Calculated properties

* c-boron monoarsenide, Al_B, optimal growth conditions for doping, Al at -1.25 eV and B at -0.24 eV on a chemical-potential scale where the pure elements are 0: r2SCAN with HSE06 band edges (remark: not checked against measurements) charge-state 0 formation energy (EF at the VB maximum) 2.06 eV, E_form (EF at midgap) 2.06 eV